Computed values

PBE0-D3(BJ)//ωB97X-D3(BJ) predicts that the gas-phase protolysis MoCp2Cl2 + HCOOH → Mo(HCOO)Cp2Cl + HCl (remark: the same calculation in ωB97M-V missed its lab check on activation energies; spin-contaminated) has a ΔH‡(298 K) relative to separated reactants on the singlet surface of 73.0 kJ/mol. ωB97M-V//ωB97X-D3(BJ) gives the gas-phase reaction of the N,N'-dimethylacetamidinate complex Ir(Me-amd)(CO)<sub>2</sub> with HCOOH to form Ir(HCOO)(CO)<sub>2</sub> and N,N'-dimethylacetamidine (HMe-amd: N,N'-dimethylacetamidine, Me-amd: N,N'-dimethylacetamidinate) (remark: this method missed its lab check on activation energies; the saddle lies below the separated products) a ΔH‡(298 K) relative to separated reactants on the singlet surface of 15.4 kJ/mol. PW6B95-D3(BJ)//ωB97X-D3(BJ) predicts that the gas-phase conversion of Ta(CH<sub>3</sub>)Cl<sub>4</sub> to TaCl<sub>5</sub> via protonolysis by HCl with release of CH<sub>4</sub> (remark: the same calculation in ωB97M-V missed its lab check on activation energies) has a ΔH‡(298 K) relative to separated reactants on the singlet surface of 24.4 kJ/mol. r2SCAN-D4//ωB97X-D3(BJ) gives the gas-phase abstraction Si(CH3)3(N(CH3)2) + NH2 → Si(CH2)(CH3)2(N(CH3)2) + NH3 (remark: the same calculation in ωB97M-V missed its lab check on activation energies) an enthalpy of activation at 298 K (doublet pathway, from separated reactants) of 6.1 kJ/mol. PW6B95-D3(BJ)//ωB97X-D3(BJ) gives the gas-phase abstraction Sc(acac)3 + CH3 → Sc(CH3C(O)CHC(CH2)O)(acac)2 + CH4 (acac: acetylacetonate) (remark: the same calculation in ωB97M-V missed its lab check on activation energies) an enthalpy of activation at 298 K (doublet pathway, from separated reactants) of 26.5 kJ/mol. PBE0-D3(BJ)//ωB97X-D3(BJ) gives the gas-phase ligand exchange RhCl3 + Si(CH3)3(N(CH3)2) → Rh(N(CH3)2)Cl2 + SiCl(CH3)3 (remark: not checked against measurements; a ground state's spin is unsure) an enthalpy barrier at 298 K with respect to the free reactants on the triplet potential energy surface of -56.5 kJ/mol. ωB97M-V//ωB97X-D3(BJ) gives the gas-phase silylation YCp3 + SiH4 → Y(SiH3)Cp2 + CpH (remark: not checked against measurements; the saddle lies below the separated products) a ΔH‡(298 K) relative to separated reactants on the singlet surface of 131.7 kJ/mol. ωB97M-V//ωB97X-D3(BJ) gives the gas-phase conversion of VOCl<sub>3</sub> to VOCl<sub>2</sub>I via protonolysis by HI with release of HCl (remark: this method missed its lab check on activation energies) a ΔH‡(298 K) relative to separated reactants on the singlet surface of 74.2 kJ/mol. PBE0-D3(BJ)//ωB97X-D3(BJ) gives the gas-phase conversion of SiH<sub>2</sub>F<sub>2</sub> to SiH<sub>3</sub>F via protonolysis by H<sub>2</sub> with release of HF (remark: the same calculation in ωB97M-V missed its lab check on activation energies) a ΔH‡(298 K) relative to separated reactants on the singlet surface of 227.1 kJ/mol. ωB97M-V//ωB97X-D3(BJ) gives the gas-phase conversion of BBrF<sub>2</sub> to BF<sub>3</sub> via protonolysis by HF with release of HBr (remark: this method missed its lab check on activation energies) a ΔH‡(298 K) relative to separated reactants on the singlet surface of 34.5 kJ/mol. CCSD(T)//ωB97X-D3(BJ) gives the gas-phase ligand-exchange reaction SiH<sub>3</sub>OCH<sub>3</sub> + AlH<sub>3</sub> → SiH<sub>4</sub> + AlH<sub>2</sub>(CH<sub>3</sub>O) (remark: not checked against measurements) a ΔH‡(298 K) relative to separated reactants on the singlet surface of -44.7 kJ/mol. r2SCAN-D4//ωB97X-D3(BJ) gives SnCl<sub>2</sub> + SiH<sub>2</sub>Cl<sub>2</sub> → Sn(SiHCl<sub>2</sub>)Cl + HCl (silylation, gas phase) (remark: not checked against measurements; the saddle lies below the separated products) a ΔH‡(298 K) relative to separated reactants on the singlet surface of 114.0 kJ/mol. PBE0-D3(BJ)//ωB97X-D3(BJ) gives the gas-phase abstraction Si(CH3)3(N(CH3)2) + NH2 → Si(CH3)3(N(CH2)(CH3)) + NH3 (remark: the same calculation in ωB97M-V missed its lab check on activation energies) an enthalpy of activation at 298 K (doublet pathway, from separated reactants) of -9.3 kJ/mol. PW6B95-D3(BJ)//ωB97X-D3(BJ) predicts that the homogeneous gas reaction SiH<sub>2</sub>I<sub>2</sub> + SiHCl → SiH<sub>2</sub>ClSiHI<sub>2</sub> (bond insertion) (remark: the same calculation in ωB97M-V missed its lab check on activation energies) has a ΔH‡(298 K) relative to separated reactants on the singlet surface of -19.0 kJ/mol. PBE0-D3(BJ)//ωB97X-D3(BJ) gives the gas-phase conversion of B(CH<sub>3</sub>)<sub>2</sub>(OH) to B(CH<sub>3</sub>)(OH)<sub>2</sub> via protonolysis by H<sub>2</sub>O with release of CH<sub>4</sub> (remark: the same calculation in ωB97M-V missed its lab check on activation energies) a ΔH‡(298 K) relative to separated reactants on the singlet surface of 110.2 kJ/mol. PW6B95-D3(BJ)//ωB97X-D3(BJ) gives the gas-phase oxidative addition WCp2 + GeH4 → WH(GeH3)Cp2 (remark: the same calculation in ωB97M-V missed its lab check on activation energies; strong spin-orbit coupling is left out) an enthalpy barrier at 298 K with respect to the free reactants on the triplet potential energy surface of 36.5 kJ/mol. ωB97M-V//ωB97X-D3(BJ) predicts that the gas-phase silylation MgCp2 + SiH4 → Mg(SiH3)Cp + CpH (remark: not checked against measurements) has a ΔH‡(298 K) relative to separated reactants on the singlet surface of 161.8 kJ/mol. ωB97M-V//ωB97X-D3(BJ) gives the gas-phase conversion of Ti(OH)<sub>3</sub>Cl to Ti(OH)<sub>4</sub> via protonolysis by H<sub>2</sub>O with release of HCl (remark: this method missed its lab check on activation energies; the saddle lies below the separated products) a ΔH‡(298 K) relative to separated reactants on the singlet surface of 18.6 kJ/mol. r2SCAN-D4//ωB97X-D3(BJ) predicts that the protolytic cleavage of a ligand from HfCl<sub>4</sub> by CH<sub>3</sub>C(O)OH yielding Hf(CH<sub>3</sub>C(O)O)Cl<sub>3</sub> and HCl in the gas phase (remark: the same calculation in ωB97M-V missed its lab check on activation energies; the saddle lies below the separated products) has a ΔH‡(298 K) relative to separated reactants on the singlet surface of -20.6 kJ/mol. ωB97M-V//ωB97X-D3(BJ) gives the gas-phase conversion of GeH<sub>3</sub>I to GeH<sub>2</sub>I<sub>2</sub> via protonolysis by HI with release of H<sub>2</sub> (remark: this method missed its lab check on activation energies) a ΔH‡(298 K) relative to separated reactants on the singlet surface of 153.5 kJ/mol. r2SCAN-D4//ωB97X-D3(BJ) predicts that the gas-phase ligand-exchange reaction CrO<sub>2</sub>Cl<sub>2</sub> + SiH(CH<sub>3</sub>)<sub>3</sub> → CrH(O)<sub>2</sub>Cl + SiCl(CH<sub>3</sub>)<sub>3</sub> (remark: not checked against measurements) has a ΔH‡(298 K) relative to separated reactants on the singlet surface of 70.7 kJ/mol. PW6B95-D3(BJ)//ωB97X-D3(BJ) (ωB97X-V for some structures) predicts that the gas-phase protolysis Ru(CH3)Cp(CO)2 + HCOOH → Ru(HCOO)(CH3)(CO)2 + CpH (remark: the same calculation in ωB97M-V missed its lab check on activation energies; part of the path wasn't followed, so the barrier may be higher) has a ΔH‡(298 K) relative to separated reactants on the singlet surface of 143.1 kJ/mol. PBE0-D3(BJ)//ωB97X-D3(BJ) predicts that the gas-phase protolysis Ru(C2H5)Cp(CO)2 + CH3SH → Ru(CH3S)Cp(CO)2 + C2H6 (remark: the same calculation in ωB97M-V missed its lab check on activation energies) has a ΔH‡(298 K) relative to separated reactants on the singlet surface of 175.6 kJ/mol. r2SCAN-D4//ωB97X-D3(BJ) predicts that the gas-phase ligand-exchange reaction AlH<sub>2</sub>F + SiH<sub>4</sub> → AlH<sub>3</sub> + SiH<sub>3</sub>F (remark: not checked against measurements; the saddle lies below the separated products) has a ΔH‡(298 K) relative to separated reactants on the singlet surface of 42.0 kJ/mol.